First-principles data

According to PET-OMat-S (machine-learned potential), the cesium sodium tantalum selenide Cs2NaTaSe4 in I-42m, no. 121 has a ΔH_f of -1.1 eV/atom. According to LC-ωPBE, Pb3S2Se3Zn2 in R3m, no. 160 (lattice fixed to that of Pb3Sn2S2Se3) has a calculated bandgap energy of 4.7 eV. According to r²SCAN, magnesium selenide in P4_2/mnm, no. 136 has a static k value of 6. According to HSE06, S2SeTeZn4 in C2/m, no. 12 (remark: doubtful: it includes the strain energy of another functional's geometry) has a ΔH_f of -0.5 eV/atom. At the r2SCAN+D3(BJ) level, the calcium vanadium iodide Ca2VI6 in P-31m, no. 162 shows a net magnetization of 0.3 Bohr magnetons per atom. At the PBEsol level, the barium tin oxide Ba2Sn3O8 in C2/m, no. 12 ((001) plane strained biaxially by +0.75%) shows a calculated smallest direct gap of 2.746 eV. At the HSEsol+SOC level, tungsten in Pm-3n, no. 223 ([110] axis strained by +1%, remaining dimensions unchanged) shows an electronic DOS in a window of about ±0.2 eV centered on the Fermi energy of 0.262 states/eV per atom, a strain-induced change in total energy of 2.601 meV per atom and a stress along the uniaxial loading direction (positive for tension) of 5.125 GPa. At the r²SCAN level, ScRuGe in P-62m shows a volume per atom of 16 Å3/atom. According to r²SCAN, AlRhF6 in R-3 has an electron effective mass of 4.84 m0. According to PET-OMat-S (machine-learned potential), C2Ge2TiV3 in P3m1, no. 156 (remark: without LO-TO splitting) has a highest-frequency Γ mode without LO–TO splitting of 649 cm-1. According to LDA, YAuGa intermetallic in P6_3/mmc, no. 194 has an electronic DOS in a window of about ±0.2 eV centered on the Fermi energy of 0.444 states/eV per atom. At the r²SCAN level, Hg3S4Te2Zn3 in Cm, no. 8 shows an average distance between S and its 4 nearest neighbours of 2.510 Å. At the TM level, MgHgSe2 in I-42d shows a calculated bandgap energy of 1.0 eV. According to PBEsol, S2Se3Zn5 in Imm2, no. 44 (-2.4% [010] uniaxial strain) has a static k value of 10. At the r²SCAN level, Co4Rh in I4/m shows a volume per atom of 12 Å3/atom. At the PBEsol level, BiIn2Ni4SbTi4 in I-4, no. 82 ((001) plane strained biaxially by -1.5%) shows a lowest ω_opt(Γ) (< 0 if imaginary) of 91.74 cm-1. According to r²SCAN, C6GeSi3 in Cm, no. 8 (at a pressure of 15 GPa) has a lowest ω_opt(Γ) (< 0 if imaginary) of 161.5 cm-1. At the MACE-MPA-0 (machine-learned potential) level, TaNi6Ga intermetallic in P4/mmm, no. 123 shows a lowest ω_opt(Γ) (< 0 if imaginary) of 119.7 cm-1. At the LDA level, BCMn4 in I422, no. 97 shows an electronic DOS in a window of about ±0.2 eV centered on the Fermi energy of 1.042 states/eV per atom. According to PBEsol, the zirconium nitride Zr4N3 in I4/mmm, no. 139 (remark: without LO-TO splitting) has a highest-frequency Γ mode without LO–TO splitting of 573 cm-1. At the r²SCAN level, AsO3Sc in R3m, no. 160 shows a ΔH_f of -2.5 eV/atom. According to PBEsol, Cd4MgZnSe5Te in Cm (-3% biaxial strain in the (001) plane) has a volume per atom of 27 Å3/atom. At the r2SCAN+D4 level, quicklime in P6_3/mmc, no. 194 ((0001) plane strained biaxially by -0.75%) shows a static k value of 12. Experimentally, unstrained CaO (phase not stated) has a static permittivity of 11.8 (granules). At the PET-MAD-S 1.6 (machine-learned potential) level, As2In6P3Sb in Pmm2, no. 25 shows a ΔH_f of -0.3 eV/atom.